First-principles data

With ωB97M-V//ωB97X-D3(BJ), we obtain for the gas-phase dissociation SeH(NEtMe)⁺ → SeH⁺ + NEtMe (remark: not checked against measurements; the ion is at best metastable) an E_diss at 0 K of 4.13 eV.